WC predicts that Co-site Au (Au(Co)) in CaCoSi (calcium cobalt silicide) in No. 129 (1 in 8) has a density of states within about 0.4 eV of the Fermi energy of 0.645 states/eV per atom.
HSE06 predicts that N-site P (P(N)) (5-fold site) in K₂BC₃N₃ in No. 43 (1 in 12) has a substitution energy of 2.01 eV.
GGA-PBEsol gives the sodium hydrogen difluoride (001) surface in No. 58 (10.3 Å film) an electron affinity χ of 1.52 eV.
r²SCAN+rVV10 predicts that the (110) surface of V₄MoMn₅ intermetallic in No. 123 (8.1 Å film) has a density of states within about 0.2 eV of the Fermi energy of 0.792 states/eV per atom.